Simulation summary

PrNHCl in Pnma, orthorhombic, (100) facet; r2SCAN+rVV10; surface energy 0.55 J/m²
Rh2O3(II)-type aluminium oxide; DFT-HSE06; net moment 0.00 μB per atom
K2Cu2ThS4 in C2/m, monoclinic, (001) facet; r2SCAN+rVV10; surface energy 0.40 J/m²
CaAs in P-62m; DFT-HSE06; theoretical least direct gap 1.60 eV; theoretical band gap with spin-orbit coupling 0.28 eV
Sn5Se6 in C2/m; vdW-DF-cx; net moment 0.00 μB per atom
Ni2TiO4 in Fd-3m; r2SCAN+U; density 5.23 g/cm³; energy above competing phases 3 meV/atom
Na3Y3(BO3)4 in P63mc, hexagonal, (10-10) facet; r2SCAN+rVV10; ionization potential 5.44 eV
digallium pentatelluride in I4/m, tetragonal; HSEsol; energy of formation -0.30 eV per atom
ScInS3 in R-3, rhombohedral; DFT-HSE06; theoretical band gap 2.49 eV
Cu2InAlTe4 in I-42m, tetragonal; DD-r2SCANH with spin-orbit coupling; theoretical band gap 0.99 eV
MgBeTe2 in I-42d, tetragonal; DFT-HSE06; theoretical band gap 2.90 eV
BeSiAsP in Cc, monoclinic, temperature: 300; Boltzmann equation in the hybrid HSE06; mean lattice thermal conductivity at 300 K by the Boltzmann equation in HSE06 84.31 W/(m K); lattice thermal conductivity in its worst direction at 300 K by the Boltzmann equation in HSE06 81.63 W/(m K); ratio of the best direction's lattice thermal conductivity to the worst's at 300 K by the Boltzmann equation in HSE06 1.08; mean width of the phonons, as a share of their frequency, at 300 K by the Boltzmann equation in HSE06 0.20 %; share of the lattice thermal conductivity that is tunnelling between modes at 300 K by the Boltzmann equation in HSE06 0.00 %
Mg2GeSe4 in Pnma; r2SCAN+rVV10; lattice thermal conductivity along a at 300 K by the Boltzmann equation in r2SCAN 2.21 W/(m K); lattice thermal conductivity along b at 300 K by the Boltzmann equation in r2SCAN 3.12 W/(m K); lattice thermal conductivity along c at 300 K by the Boltzmann equation in r2SCAN 4.13 W/(m K); free path beyond which half of the heat is carried at 300 K by the Boltzmann equation in r2SCAN 45.1 nm; mean lattice thermal conductivity with one isotope of each element at 300 K by the Boltzmann equation in r2SCAN 3.22 W/(m K); share of the heat-carrying phonons' scattering that is by four-phonon collisions at 300 K by the Boltzmann equation in r2SCAN 5.9 %
PTeO5 in Pnma, orthorhombic; DFT-r2SCAN; density 4.37 g/cm³; energy above competing phases 63 meV/atom; cohesive energy 4.39 eV/atom; states at Fermi level 0.09 per eV per atom
OsAs4 in C2/m, monoclinic; DFT-r2SCAN; volume 19.6 Å³ per atom
dolomite-type SrSn(BO3)2 in R-3, rhombohedral; DFT-r2SCAN; static permittivity 8.9
Sc2SnTe4 in Pnma; DFT-r2SCAN; density 5.54 g/cm³; energy above competing phases 39 meV/atom; cohesive energy 3.98 eV/atom
beta-molybdenum monoboride; DFT-r2SCAN; ratio of the second-greatest to the greatest of the three principal plasma energies 0.88; share of sunlight that a flat surface absorbs 35 %; transmittance of daylight through a film 10 nm thick 24 %; plasmonic quality −ε1/ε2 at 633 nm 0.45; reflectance at 633 nm 63 %; contrast of the reflectance between polarisations at 633 nm 9 points
Ag2MnGeS4 in I-4, tetragonal; r2SCAN, with HSE06's ε∞; highest vibration at Γ, with the longitudinal shift 401 cm⁻¹
half-Heusler ScPtBi; DFT-r2SCAN (remark: without scattering by electrons); lattice thermal conductivity along a at 300 K by the Boltzmann equation in r2SCAN 12.02 W/(m K); lattice thermal conductivity along b at 300 K by the Boltzmann equation in r2SCAN 12.02 W/(m K); lattice thermal conductivity along c at 300 K by the Boltzmann equation in r2SCAN 12.02 W/(m K); mean lattice thermal conductivity with one isotope of each element at 300 K by the Boltzmann equation in r2SCAN 12.06 W/(m K); lattice thermal conductivity in its best direction at 300 K by the Boltzmann equation in r2SCAN 12.02 W/(m K)
CuGaSeS in Cc, monoclinic, temperature: 600, bands: hse06, carriers: electrons, doping: 19; AMSET without the carriers' screening of phonons (r2SCAN's bands fitted to HSE06's, with spin-orbit coupling); Seebeck coefficient with 10¹⁹ electrons per cm³ at 600 K by AMSET -171 μV/K; peak power factor with electrons at 600 K by AMSET 7.0 μW/(cm K²); peak power factor with electrons at 600 K by AMSET along the best axis 7.2 μW/(cm K²); ratio of the best axis's peak power factor with electrons at 600 K by AMSET to the worst axis's at that doping 1.1; peak figure of merit with electrons at 600 K for an assumed lattice 0.33
Na3OBr in Pm-3m; DFT-r2SCAN; shear modulus 25 GPa; Young's modulus 62 GPa
Hf3NiN in Cmcm, orthorhombic; DFT-r2SCAN; theoretical band gap 0.00 eV
NaBeSb in P63/mmc, hexagonal, temperature: 900, bands: hse06, carriers: electrons, doping: 19; AMSET without the carriers' screening of phonons (r2SCAN's bands fitted to HSE06's, with spin-orbit coupling); Seebeck coefficient with 10¹⁹ electrons per cm³ at 900 K by AMSET -526 μV/K; peak power factor with electrons at 900 K by AMSET 44.4 μW/(cm K²); peak power factor with electrons at 900 K by AMSET along the best axis 53.1 μW/(cm K²); ratio of the best axis's peak power factor with electrons at 900 K by AMSET to the worst axis's at that doping 1.3; peak figure of merit with electrons at 900 K for an assumed lattice 1.61